Computed values

Sn$_3$HfS$_6$Se$_2$ (No. 156), neutral Se antisite on the S site (site 5 of 6), 36-site supercell | r2SCAN50 | computed widest gap near the Fermi level: 3.530 eV | computed gap between filled and empty levels: 3.530 eV
anticotunnite lithium sulfide, neutral Li-site vacancy (4-fold site), Li-rich environment, 48 atoms per supercell | r2SCAN | formation energy: 3.41 eV
MoZrTi$_2$Se$_8$ (No. 12) | rVV10 | density of states within about 0.4 eV of the Fermi level: 0.468 states/eV per atom | spin polarisation near the Fermi level: 18.88 % | largest spin moment on one atom: 1.176 μB
FeLaSi$_2$ (100) (No. 63), 8.2 Å thick | HSE06 (remark: doubtful: it includes the strain energy of another functional's geometry) | surface energy: 0.63 J/m2
Ti3N (R-3c), V substituting for Ti, 1 in 24 | r2SCAN+SOC (remark: doubtful: it includes the strain energy of another functional's geometry) | substitution energy: 0.45 eV
Ag2Cu7 (R-3) | PBEsol | formation energy: 0.09 eV/atom
In3GaS4Te2 (Cm) | AM05 | density of states within about 0.4 eV of the Fermi level: 0.097 states/eV per atom
Mg$_3$Se$_2$S (No. 8) | r2SCAN | shear modulus (Hill average): 19.00 GPa | Young's modulus (Hill average): 50.95 GPa | Poisson's ratio (Hill average): 0.341 | longitudinal speed of sound in a polycrystal: 5.197 km/s | transverse speed of sound in a polycrystal: 2.551 km/s | elastic Debye temperature: 292.0 K
GaS$_2$ (No. 2), free-standing 2D crystal, number of layers: 1 | rVV10 | formation energy: -0.47 eV/atom
ordered Ga$_{0.25}$Al$_{0.75}$Sb (No. 6), Pb on the Ga site, substitution level 1/4 | HSE06 | computed widest gap near the Fermi level: 0.590 eV | computed gap between filled and empty levels: 0.000 eV
GaCoRhFe (110) (No. 216), 4.1 Å thick | HISS (remark: doubtful: it includes the strain energy of another functional's geometry) | surface energy: 1.94 J/m2
ZnMg$_3$Ca (010) (No. 11), 8.5 Å thick | HISS | computed band gap: 0.00 eV
Ba3V2O8 (R-3m), Ru substituting for V, 1 in 8 | PBEsol | net spin moment of the cell: 1 μB | largest spin moment on one atom: 0.450 μB
GaInYLa (No. 216) | HSE06 | density of states within about 0.2 eV of the Fermi level: 0.381 states/eV per atom | mean Fermi velocity: 5.881 10⁵ m/s
Ag$_2$CaGeS$_4$ (No. 23) | GW (G₀W₀@HSE06) | computed band gap: 1.54 eV
SnTi$_3$ (No. 221), Zr on the Sn site, substitution level 1/8 | r2SCAN | lattice constant a: 4.160 Å | mean distance from the doped site to its 12 nearest neighbours: 2.927 Å | change in volume per atom: 0.375 %